DFT results

| Formula | Space group | Method | Remark | Energy of formation [eV per atom] |
|---|---|---|---|---|
| LaNiAl2 | Cmcm | BEEF-vdW | - | -0.6 |
| BaSrSe2O6 | R-3 | DFT (LDA) | - | -2.0 |
| ZrPd2O6 | P-31m | DFT (LDA) | doubtful: it includes the strain energy of another functional's geometry | -1.7 |
| InGaPAs | P3m1 | hybrid DFT (HSE06) | - | -0.4 |
| ordered La3Zn0.5Cd1.5 | Amm2 | DFT-PBEsol | - | -0.2 |
| Hf4CN3 | Cmmm | vdW-DF3-opt1 | doubtful: it includes the strain energy of another functional's geometry | -1.8 |
| Ca2AuP | Fm-3m | DFT (LDA) | - | -1.0 |
| ordered Cd0.8Hg0.2S | I-4 | DFT (r2SCAN) | - | -0.7 |
| ordered Hf0.75Ti0.25C | I4/mmm | DFT (r2SCAN) | - | -1.1 |
| TaRe2S5Se | P3m1 | rVV10 | - | -0.6 |
| GaAlPSb | P-4m2 | DFT (LDA) | doubtful: it includes the strain energy of another functional's geometry | -0.2 |
| BeAlB | F-43m | RPA@r2SCAN | - | -0.1 |
| Pt5GaP | P4/mmm | hybrid DFT (HSE06) | - | -0.6 |
| Zn3S2Te | Imm2 | DFT (r2SCAN) | - | -0.8 |
| Co4Ni | Immm | DFT-PBEsol | - | 0.0 |
| ordered MnIn0.5Ga0.5 | P4/mmm | PET-OMat-S (machine-learned potential) | - | 0.0 |
| Sc3InO4Cl2Br2 | Fmm2 | rVV10 | - | -2.7 |
| YPd2AgGa2 | P-3m1 | hybrid DFT (HSE06) | doubtful: it includes the strain energy of another functional's geometry | -0.8 |
| BaPBiO6 | P312 | MS-PBEl | - | -1.7 |
| RbLi2InBr5Cl | P1 | DFT-PBEsol | - | -1.5 |
| Li4Sr3SnSiN6 | Cm | r2SCAN+rVV10 | doubtful: it includes the strain energy of another functional's geometry | -0.9 |
| ordered Sn0.25Si0.25Ge0.5 | C2/m | DFT (LDA) | doubtful: it includes the strain energy of another functional's geometry | 0.1 |
| Y3Zr | Pmm2 | DFT-PBEsol | - | 0.1 |
| TiSnSe4 | P-3m1 | DFT (r2SCAN) | doubtful: it includes the strain energy of another functional's geometry | -0.8 |
| MgLaNO | P4/mmm | DFT (LDA) | - | -2.0 |
| TiCoSi | P4/nmm | r2SCAN+rVV10 | - | -0.7 |
| AsNO | P32 | MACE-MPA-0 (machine-learned potential) | - | -0.2 |
| Ta2W2Mo | I4mm | DFT-PBEsol | - | -0.1 |
| Ag4Pd4Ge | I4/mmm | optB88-vdW | doubtful: it includes the strain energy of another functional's geometry | -0.1 |
| Ga3SnCN3 | Pm | PET-OMat-S (machine-learned potential) | - | -0.1 |
| MgZr2In | Fm-3m | DFT (LDA) | - | -0.1 |
| HgZnS2 | Cm | r2SCAN+rVV10 | - | -0.6 |